Simulation summary

Calculations on ferroelectric NbLiO3 in R3c, #161 (+2.4% biaxial strain in the (11-20) plane) with revPBE yield a strain energy Es of 7.213 meV atom⁻¹ and an avg. in-plane stress (+ = tension) of 4.267 GPa.
With PBEsol+SOC, we obtain for InAu3 in P-6m2, #187 a density of states N(E) averaged over approximately EF ± 0.2 eV of 0.264 states/eV per atom.